[DFT-r2SCAN] cubic In4GeS4 [Pa-3, cubic], evaluated at temperature T = 300 K: 100 × F_cubic/F_harmonic at classical thermal displacements = 19, percentage contribution of four-phonon processes to the scattering of heat-carrying phonons = 6, wave-like tunneling share of κ_L in percent = 5
[r2SCAN+rVV10] orthorhombic Sr5Sn2As6 [Pbam, orthorhombic], evaluated at temperature T = 600 K: 100 × F_cubic/F_harmonic at classical thermal displacements = 28, percentage contribution of four-phonon processes to the scattering of heat-carrying phonons = 9, wave-like tunneling share of κ_L in percent = 19
[r2SCAN+rVV10] PbFCl-type CaHBr, evaluated at temperature T = 300 K: 100 × F_cubic/F_harmonic at classical thermal displacements = 19, percentage contribution of four-phonon processes to the scattering of heat-carrying phonons = 7, wave-like tunneling share of κ_L in percent = 3
[DFT-r2SCAN] rhombohedral BaHf(BO3)2 [R-3c, rhombohedral], evaluated at temperature T = 300 K: 100 × F_cubic/F_harmonic at classical thermal displacements = 13, percentage contribution of four-phonon processes to the scattering of heat-carrying phonons = 30, wave-like tunneling share of κ_L in percent = 18